{"compound": "Ti4O", "space_group": "Pm-3m", "method": "DFT-PBEsol", "minimum optical phonon frequency ω_min at the Γ point (imaginary modes negative) [cm⁻¹]": 207.4, "electron-phonon mass enhancement parameter λ": 0.401, "electronic mean free path ℓ at room temperature [nm]": 4.274}
{"compound": "Zn3Mg2Se2Te3", "space_group": "R3m", "method": "r2SCAN+D4", "harmonic average of the effective mass of holes over crystal directions [m_0]": 0.312}
{"compound": "BiAu2LiCl6", "space_group": "R-3", "method": "DFT-PBEsol", "average electron effective mass [m_0]": 0.55}
{"compound": "GeBi4Te7", "space_group": "P-3m1", "system": "under biaxial strain of -1% in the (0001) plane", "method": "GFN1-xTB (tight binding)", "total energy per atom referenced to zero strain [meV atom⁻¹]": 0.860, "mean in-plane normal stress in the tension-positive convention [GPa]": -0.514}
{"compound": "Al3Ir3TiHf2Mg3", "space_group": "Imm2", "system": "under biaxial strain of +1.5% in the (001) plane", "method": "hybrid DFT (HSE06)", "computed lowest direct band-gap energy E_dir [eV]": 1.746}
{"compound": "GaIn5Ba4Si2", "space_group": "Imm2", "method": "DFT-PBEsol", "average volume per atom [Å³/atom]": 31.3}
{"compound": "ZrLiNO", "space_group": "Pmmn", "method": "DFT (r2SCAN)", "ε_s": 38.1}
{"compound": "ZrS3", "space_group": "P21/m", "system": "+1.5% uniaxial strain along [100]", "method": "rev-vdW-DF2", "total energy per atom referenced to zero strain [meV atom⁻¹]": 1.405, "tension-positive uniaxial stress [GPa]": 1.421}
{"compound": "SnTiSr2O6", "space_group": "I4/m", "method": "DFT-PBEsol", "remark": "doubtful", "signed birefringence (n_ε − n_ω)": 0.019}
{"compound": "PbCoRuO6", "space_group": "P312", "method": "MACE-MPA-0 (machine-learned potential)", "minimum optical phonon frequency ω_min at the Γ point (imaginary modes negative) [cm⁻¹]": 64.83}
{"compound": "Pb2GeSeTe2", "space_group": "Imm2", "method": "DFT-PBEsol", "E_form [eV atom⁻¹]": -0.30}
{"compound": "Ni2Ag2CaSrSi4", "space_group": "C222", "method": "DFT (r2SCAN)", "E_form [eV atom⁻¹]": -0.35}
{"compound": "V4WNb", "space_group": "F-43m", "system": "in the unit cell of MnWV4", "method": "DFT-PBEsol", "minimum optical phonon frequency ω_min at the Γ point (imaginary modes negative) [cm⁻¹]": 184.5}
{"compound": "EuGe2-type calcium disilicide", "method": "DFT (r2SCAN)", "second-order elastic constant C33 [GPa]": 77.82, "second-order elastic constant C44 [GPa]": 44.01, "ω_max(Γ) of the simulation cell [cm⁻¹]": 439.2, "Poisson's ratio (Voigt–Reuss–Hill average)": 0.248, "longitudinal wave velocity of the polycrystalline aggregate [km/s]": 6.899, "polycrystalline shear wave velocity [km/s]": 3.995}
{"compound": "PtNiCu2", "space_group": "P4/mmm", "method": "DFT (r2SCAN)", "crystal density [g/cm^3]": 12.92, "average distance from each atom to its closest neighbor [Å]": 2.571, "unit cell dimension a [Å]": 3.637, "cell length c [Å]": 3.702, "average distance from the Pt site to its 12 nearest neighbors [Å]": 2.587}
{"compound": "B-vanadia", "system": "[001], [010] shear strain component = +1.5%", "method": "DFT (r2SCAN)", "average distance from each atom to its closest neighbor [Å]": 1.688, "minimum first-shell coordination distance d_min of O [Å]": 1.621, "maximum first-shell bond length around oxygen [Å]": 1.788}
{"compound": "RuCo3Al4", "space_group": "P4/mmm", "method": "hybrid DFT (HSE06)", "remark": "without LO-TO splitting", "maximum zone-center phonon frequency (no LO-TO splitting) [cm⁻¹]": 451}
{"compound": "AuGaS2", "space_group": "R-3m", "method": "hybrid DFT (HSE06)", "computed lowest direct band-gap energy E_dir [eV]": 2.466}
{"compound": "Al3Pt4La", "space_group": "R-3m", "method": "PET-OMat-S (machine-learned potential)", "minimum optical phonon frequency ω_min at the Γ point (imaginary modes negative) [cm⁻¹]": 62.50}
{"compound": "cesium lead tribromide (CsPbBr3)", "space_group": "R-3c", "system": "under biaxial strain of -3% in the (0001) plane", "method": "DFT (r2SCAN)", "remark": "without LO-TO splitting", "maximum zone-center phonon frequency (no LO-TO splitting) [cm⁻¹]": 166}
{"compound": "ilmenite-type sodium manganese trichloride", "method": "PBEsol+U+SOC", "total magnetic moment per atom [Bohr magnetons per atom]": 1.00}
{"compound": "GaCu2BTe2Se2", "space_group": "C2", "method": "DFT-PBEsol", "average volume per atom [Å³/atom]": 21.4}
{"compound": "Fe3ZnY2", "space_group": "R-3m", "method": "rVV10", "E_form [eV atom⁻¹]": -0.10}
{"compound": "Ti3Ta3Al2C4", "space_group": "P-3m1", "method": "DFT-PBEsol", "computed VBM–CBM gap [eV]": 0.00}